Simulation summary

formula & space group & case & theory & EA [eV] \\
\hline
tetragonal Ag$_2$GaBS$_4$ (110) & I$\bar{4}$ & top layer S, then AgGa, from the bulk band edges & DFT-HSE06 & 3.5 \\